Calculated properties

Sr7Cu16ZnO24 (#6) by r2SCAN+U → density 5.52 g/cm3, energy relative to competing phases 53 meV per atom
Cu6Al7GeO15(OH) (#6) by r2SCAN+U+rVV10 → density 4.91 g/cm3, energy relative to competing phases 42 meV per atom
PaAuIn (#216) by r2SCAN → density 11.47 g/cm3, energy relative to competing phases 46 meV per atom, cohesive energy of the solid 4.43 eV atom⁻¹
Ga4AsP3 (P-43m) by r2SCAN → density 4.45 g/cm3, energy relative to competing phases 6 meV per atom, cohesive energy of the solid 3.55 eV atom⁻¹
Mo2OsAs7 (#139) by r2SCAN+rVV10 → density 8.86 g/cm3, energy relative to competing phases 50 meV per atom, cohesive energy of the solid 4.42 eV atom⁻¹
VO2F·H2O (P1) by r2SCAN+rVV10 → density 3.08 g/cm3, energy relative to competing phases 10 meV per atom, cohesive energy of the solid 4.71 eV atom⁻¹
Mn3Si2O(PO4)6 (P-31c) by r2SCAN+U → density 2.93 g/cm3, energy relative to competing phases 1 meV per atom
Y7Ir16AsO48 (#8) by r2SCAN → density 8.48 g/cm3, energy relative to competing phases 126 meV per atom, cohesive energy of the solid 5.46 eV atom⁻¹
MgCrPt4 (P4/mmm) by r2SCAN → density 15.75 g/cm3, energy relative to competing phases 83 meV per atom, cohesive energy of the solid 5.15 eV atom⁻¹, density of states at the Fermi level 0.81 per eV per atom
Fe9O10 (#2) by r2SCAN+U → density 5.38 g/cm3, energy relative to competing phases 48 meV per atom
Mg2SeS (#123) by r2SCAN → density 3.49 g/cm3, energy relative to competing phases 21 meV per atom, cohesive energy of the solid 3.78 eV atom⁻¹
ilmenite-type lithium metatantalate by r2SCAN → density 7.00 g/cm3, energy relative to competing phases 52 meV per atom, cohesive energy of the solid 6.48 eV atom⁻¹ [measured: LiTaO3 (R3c): density 7.454 g/cm³]